Compound	System	Functional	Remark	Mean bond distance between the carbon atom and its first neighbours [Å]	Displacement of the C atom from its ideal lattice site [Å]	Mean undoped-host bond length at the substitution site [Å]
carbon-doped GaAlAs2 (P-4m2) containing 3.4×10²⁰ cm⁻³ of substitutional C_Al (3.12% of that sublattice)	long-range-ordered alloy, periodic impurities in the neutral charge state, lattice vectors from r2SCAN before doping, defect point group -42m	r2SCAN meta-GGA	not checked against measurements	2.168	0.00	2.454